formula  symmetry  functional  result
CsMg4Pb2  R-3m  r²SCAN  nearest-neighbour bond length d(Mg–Pb) 2.98 Å; nearest-neighbour bond length d(Cs–Pb) 4.04 Å
Fr₂KZnF₆  Fm3̄m, cubic  r²SCAN  nearest-neighbour bond length d(Zn–F) 1.95 Å; nearest-neighbour bond length d(K–F) 2.60 Å; nearest-neighbour bond length d(Fr–F) 3.24 Å
K₃Ag₂MnCl₉  P3̄m1, trigonal  r2SCAN+U+rVV10  nearest-neighbour bond length d(Mn–Cl) 2.43 Å; nearest-neighbour bond length d(Ag–Cl) 2.52 Å; nearest-neighbour bond length d(K–Cl) 3.49 Å
Ti₃Zn₅  Cmmm, orthorhombic  r²SCAN  nearest-neighbour bond length d(Ti–Zn) 2.76 Å; shortest Ti–Ti distance 2.77 Å; shortest Zn–Zn distance 2.77 Å
LaPdCuAl2  P4/nmm  r²SCAN  nearest-neighbour bond length d(Pd–Al) 2.52 Å; nearest-neighbour bond length d(Cu–Al) 2.53 Å; nearest-neighbour bond length d(La–Cu) 3.26 Å
Cs2RbInCl6  Pmmn  r2SCAN+rVV10  nearest-neighbour bond length d(In–Cl) 2.51 Å; nearest-neighbour bond length d(Rb–Cl) 3.07 Å; nearest-neighbour bond length d(Cs–Cl) 3.55 Å
SrPdCuIn  R3m  r²SCAN  nearest-neighbour bond length d(Cu–In) 2.67 Å; nearest-neighbour bond length d(Pd–In) 2.67 Å; nearest-neighbour bond length d(Sr–Cu) 2.99 Å
Cu₃MoCl₉  Cc, monoclinic  r2SCAN+rVV10  nearest-neighbour bond length d(Cu–Cl) 2.15 Å; nearest-neighbour bond length d(Mo–Cl) 2.27 Å
LaPd2P2  P4/nmm  r²SCAN  nearest-neighbour bond length d(Pd–P) 2.42 Å; nearest-neighbour bond length d(La–P) 3.20 Å
Ti₂Fe₂RuIrGa₂  P4̄m2, tetragonal  r²SCAN  nearest-neighbour bond length d(Ti–Fe) 2.56 Å; nearest-neighbour bond length d(Ti–Ru) 2.56 Å; nearest-neighbour bond length d(Fe–Ga) 2.57 Å; nearest-neighbour bond length d(Ir–Ga) 2.60 Å
Ag5Au5Al2  C2/m  r²SCAN  nearest-neighbour bond length d(Au–Al) 2.62 Å; shortest Au–Au distance 2.74 Å; nearest-neighbour bond length d(Ag–Au) 2.79 Å; nearest-neighbour bond length d(Ag–Al) 2.82 Å
KCe2Ag3S6  C2/m  r2SCAN+rVV10  nearest-neighbour bond length d(Ag–S) 2.45 Å; nearest-neighbour bond length d(Ce–S) 2.61 Å; nearest-neighbour bond length d(K–S) 3.09 Å
BaCaAu  Pbca, orthorhombic  r²SCAN  nearest-neighbour bond length d(Ca–Au) 3.06 Å; nearest-neighbour bond length d(Ba–Au) 3.38 Å
KZn₄SbO₇  P6₃mc, hexagonal  r²SCAN  nearest-neighbour bond length d(Zn–O) 1.91 Å; nearest-neighbour bond length d(Sb–O) 2.00 Å; nearest-neighbour bond length d(K–O) 3.05 Å
zinc ultraphosphate (ZnP₄O₁₁)  P2₁/c, monoclinic  r²SCAN  nearest-neighbour bond length d(P–O) 1.46 Å; nearest-neighbour bond length d(Zn–O) 2.03 Å
TiW₂Ir₉  P4/mmm, tetragonal  r²SCAN  nearest-neighbour bond length d(W–Ir) 2.68 Å; shortest Ir–Ir distance 2.72 Å; nearest-neighbour bond length d(Ti–Ir) 2.73 Å
Hf₂Ti₄In₂N  I4/mmm, tetragonal  r²SCAN  nearest-neighbour bond length d(Ti–N) 2.12 Å; nearest-neighbour bond length d(Hf–N) 2.24 Å; nearest-neighbour bond length d(Ti–In) 2.99 Å
Zr₂TiC₂  C2/m, monoclinic  r²SCAN  nearest-neighbour bond length d(Ti–C) 2.10 Å; nearest-neighbour bond length d(Zr–C) 2.23 Å
sodium uranate(V) (NaUO₃)  R3c, rhombohedral  r2SCAN+U  nearest-neighbour bond length d(U–O) 2.15 Å; nearest-neighbour bond length d(Na–O) 2.37 Å
ScCoNiAl  F4̄3m, cubic  r²SCAN  nearest-neighbour bond length d(Co–Al) 2.60 Å; nearest-neighbour bond length d(Ni–Al) 2.60 Å; nearest-neighbour bond length d(Sc–Co) 2.60 Å
PdIr2S4  Pnma  r²SCAN  nearest-neighbour bond length d(Pd–S) 2.22 Å; nearest-neighbour bond length d(Ir–S) 2.32 Å
Y₅RuSi₂  Pbam, orthorhombic  r²SCAN  nearest-neighbour bond length d(Y–Ru) 2.66 Å; nearest-neighbour bond length d(Y–Si) 3.00 Å
CoRh  Pmma, orthorhombic  r²SCAN  nearest-neighbour bond length d(Co–Rh) 2.55 Å
CrCoNi  Imm2, orthorhombic  r²SCAN  nearest-neighbour bond length d(Co–Ni) 2.47 Å; nearest-neighbour bond length d(Cr–Co) 2.50 Å
Na₄Ga₃Ge₃O₁₂Br  P4̄3n, cubic  r²SCAN  nearest-neighbour bond length d(Ge–O) 1.75 Å; nearest-neighbour bond length d(Ga–O) 1.83 Å; nearest-neighbour bond length d(Na–O) 2.29 Å; nearest-neighbour bond length d(Na–Br) 2.81 Å
Ba₂InRuO₆  Fm3̄m, cubic  r²SCAN  nearest-neighbour bond length d(Ru–O) 1.96 Å; nearest-neighbour bond length d(In–O) 2.15 Å; nearest-neighbour bond length d(Ba–O) 2.91 Å
C₁₉H₁₃IN₂O₂  P2₁, monoclinic  r2SCAN+rVV10  nearest-neighbour bond length d(C–H) 1.08 Å; nearest-neighbour bond length d(C–O) 1.21 Å; nearest-neighbour bond length d(C–N) 1.30 Å; shortest C–C distance 1.37 Å; nearest-neighbour bond length d(C–I) 2.10 Å
Li3NdSb2  P-3m1  r²SCAN  nearest-neighbour bond length d(Li–Sb) 2.75 Å; shortest Li–Li distance 2.86 Å; nearest-neighbour bond length d(Nd–Sb) 3.25 Å
Rb₂Li₂SiO₄  P1̄, triclinic  r²SCAN  nearest-neighbour bond length d(Si–O) 1.62 Å; nearest-neighbour bond length d(Li–O) 1.86 Å; nearest-neighbour bond length d(Rb–O) 2.76 Å
Ni₆ZnGa  P4/mmm, tetragonal  r²SCAN  nearest-neighbour bond length d(Ni–Ga) 2.50 Å; shortest Ni–Ni distance 2.50 Å; nearest-neighbour bond length d(Ni–Zn) 2.50 Å
Ca₂RuAgN  P4/mmm, tetragonal  r²SCAN  nearest-neighbour bond length d(Ru–N) 1.88 Å; nearest-neighbour bond length d(Ca–N) 2.52 Å; nearest-neighbour bond length d(Ca–Ag) 3.15 Å
K2SnCl4  Cmmm  r2SCAN+rVV10  nearest-neighbour bond length d(Sn–Cl) 2.83 Å; nearest-neighbour bond length d(K–Cl) 3.11 Å